Formula  System  Functional  Remark  Result
OH-terminated amorphous SiO2 (4.1 OH nm⁻²)  HfI4 adsorbed on a full inhibitor layer of acetic acid (bound by AcOH + OH* → C2H3O2* + H2O; 3.4 per nm²), less one molecule per cell,, 1.45 nm² cell  HSE06-D3(BJ)//r²SCAN+rVV10  not checked against measurements; one patch of a glass that a learned potential made; the slab has a lower form  molecular adsorption energy (negative if bound) -1.59 eV
amorphous In2O3 containing an H_i defect  180-atom sample no. 1, Fermi level at the conduction band minimum, against ½H2  DD-PBE0  a learned potential made the glass; the activation energy is too high, to judge by measurements  lowest formation energy plus long-range migration barrier (charge +1) -0.14 eV